Simulation summary

V2Rh9Al (P4/mmm), neutral rhodium-on-vanadium antisite defect, 48 atoms/cell | r²SCAN | mean outward displacement of first-shell atoms from the defect site: 0.016 Å | maximum host-atom displacement: 0.024 Å
ordered W0.25Mo0.75Se1.5Te0.5 (Imm2), neutral tungsten-on-tellurium antisite defect, 24 atoms/cell | r2SCAN+rVV10 | mean outward displacement of first-shell atoms from the defect site: -0.023 Å | maximum host-atom displacement: 0.257 Å
Sc6PtBi2 (P31m), neutral platinum-on-bismuth antisite defect, 27 atoms/cell | r²SCAN | mean outward displacement of first-shell atoms from the defect site: -0.202 Å | maximum host-atom displacement: 0.409 Å
Hf4SnC2As (P-6m2), neutral vacancy on the arsenic sublattice, 32 atoms/cell | r²SCAN | mean outward displacement of first-shell atoms from the defect site: -0.016 Å | maximum host-atom displacement: 0.052 Å
Li2HgSiSe4 (I-42m), neutral Hg-on-Si antisite, 32-atom cell | r²SCAN | mean outward displacement of first-shell atoms from the defect site: 0.309 Å | maximum host-atom displacement: 0.355 Å
Nb3Ru (P4/mmm), neutral ruthenium-on-niobium antisite defect (next to 4 Nb and 4 Ru), 32 atoms/cell | r²SCAN | mean outward displacement of first-shell atoms from the defect site: -0.008 Å | maximum host-atom displacement: 0.049 Å
BaSbGaS4 (P21/m), neutral S vacancy (site 3 of 3), 28-atom cell | GGA-PBEsol | mean outward displacement of first-shell atoms from the defect site: -0.404 Å | maximum host-atom displacement: 0.515 Å
ordered PbS0.5Se0.5 (P4/mmm), neutral selenium-on-sulfur antisite defect, 32 atoms/cell | r²SCAN | mean outward displacement of first-shell atoms from the defect site: 0.048 Å | maximum host-atom displacement: 0.050 Å
CaLa6Te8 (I4/mmm), neutral Te vacancy (5-fold site), 30-atom cell | r²SCAN | mean outward displacement of first-shell atoms from the defect site: -0.007 Å | maximum host-atom displacement: 0.145 Å
AgPd2AuO4 (P2/m), neutral Pd vacancy (4-fold site), 24-atom cell | r²SCAN | mean outward displacement of first-shell atoms from the defect site: 0.167 Å | maximum host-atom displacement: 0.722 Å
BaMgPt2Zn (I-4m2), neutral Mg vacancy, 25-atom cell | r²SCAN | mean outward displacement of first-shell atoms from the defect site: 0.072 Å | maximum host-atom displacement: 0.164 Å
TiVWSi6 (P2), neutral vacancy on the tungsten sublattice, 36 atoms/cell | r²SCAN | mean outward displacement of first-shell atoms from the defect site: -0.071 Å | maximum host-atom displacement: 0.158 Å